Within MACE-MPA-0 (machine-learned potential), AlGa2N3 (#186) is found to have an energy of formation of -0.84 eV per atom.
As measured, Si3N4 (β, P63) has a formation enthalpy of -852 kJ/mol. Within PBE+D3(BJ), willemite-II Si3N4 (I-43d) (remark: doubtful: it includes the strain energy of another functional's geometry) is found to have an energy of formation of -1.19 eV per atom.
Within SevenNet-l3i5 (machine-learned potential), NbSc2BaO6 (#155) is found to have an energy of formation of -2.85 eV per atom.
Within GGA-PBE, ScLaMgO4 (#107) is found to have an energy of formation of -2.98 eV per atom.
W3HfSi3Ge (#6) was studied in r²SCAN (remark: doubtful: it includes the strain energy of another functional's geometry), where its energy of formation equals -0.09 eV per atom.
Within GGA-PBE, HfZr3S8 (P1) (remark: doubtful: it includes the strain energy of another functional's geometry) is found to have an energy of formation of -1.51 eV per atom.
Within GGA-PBEsol, Cu2RhPt (#12) is found to have an energy of formation of -0.05 eV per atom.
Within GGA-PBEsol, AlCdCa (#189) is found to have an energy of formation of -0.24 eV per atom.